First-principles data

r²SCAN run on Ca3MgS2O2 in Cmmm finished: ΔHf = -2.35 eV atom⁻¹
DFT-LDA run on HfPtSi in Pnma, Ag substituting for Hf (Ag_Hf), 1 in every 8 substituted (remark: doubtful: it includes the strain energy of another functional's geometry) finished: substitution energy = 3.25 eV